Compound	Symmetry	Case	Method	Remark	Result
SeS₁₁	C2, No. 5	-	PBE+D3(BJ)	-	directionally averaged hole effective mass (harmonic mean) 0.803 m_0
ScGe₂SbS₅	P3m1, No. 156	-	LDA	-	directionally averaged hole effective mass (harmonic mean) 0.506 m_0
Ti₂ZrSnO₈	I4̄, No. 82	-	WC	-	directionally averaged hole effective mass (harmonic mean) 2.539 m_0; highest zone-center phonon frequency of the computed cell 754.0 cm⁻¹
HfThSi₂O₈	I4̄m2, No. 119	-	LDA	-	directionally averaged hole effective mass (harmonic mean) 1.192 m_0; VRH shear modulus G 79.85 GPa; E_VRH 212.5 GPa; highest zone-center phonon frequency of the computed cell 1014 cm⁻¹; ThSiO₄–HfSiO₄ mixing energy (I41/amd endmembers as reference) 63.49 meV atom⁻¹; VRH Poisson's ratio 0.331
β-PbO	Pbcm	sheet, 1 layer	PBE+D3(BJ)	-	directionally averaged hole effective mass (harmonic mean) 1.526 m_0
BiSb₃Se₂Te₄	Cm, No. 8	2D slab, 1 layer	PBE+D3(BJ)	doubtful	directionally averaged hole effective mass (harmonic mean) 0.232 m_0
B₆N₃AsP₂	P31m, No. 157	-	AM05	doubtful: the gap is so narrow that the bands may be inverted	directionally averaged hole effective mass (harmonic mean) 0.330 m_0
Bi4Sb4S6Te5Se	Pm	-	r2SCAN+D3(BJ)	-	directionally averaged hole effective mass (harmonic mean) 1.407 m_0; Bi₂Sb₂S₃Te₃–Bi₂Sb₂S₃Se₃ mixing energy (R3m endmembers as reference) -3.924 meV atom⁻¹